{"compound": "bare a-InGaZnO₄", "system": "surface Zn atom (bonded to 3 O, and to 2 F of the adsorbate; 3.1 Å below the adsorbate-free surface's top heavy atom) beside reacted F2 (split into F (on Ga and Zn) and F (on Zn)), coverage 0.86 × 10¹⁴ cm⁻²", "method": "PBEsol ΔSCF on r2SCAN+rVV10 geometries", "remark": "its lab check passed, but had no case like this; one small patch, and a learned potential made the glass; other products may be lower", "ΔEB(Zn 2p3/2) relative to the substrate line [eV]": 0.40}
{"compound": "bare w-ZnO(101̄0)", "system": "surface Zn atom (bonded to 2 O, and to N of the adsorbate; 0.2 Å above the adsorbate-free surface's top heavy atom) beside the adsorbed product of the step Hf(NMe2)4 → Hf(NMe2)3* + NMe2*, coverage 0.75 × 10¹⁴ cm⁻²", "method": "r2SCAN ΔSCF on r2SCAN+rVV10 geometries", "remark": "its lab check passed, but had no case like this; the product may have lower forms", "ΔEB(Zn 2p3/2) relative to the substrate line [eV]": 0.35, "initial-state contribution to the Zn 2p3/2 core-level shift relative to the substrate peak [eV]": 0.51, "relaxation contribution to the Zn 2p3/2 chemical shift with respect to the substrate peak [eV]": -0.16}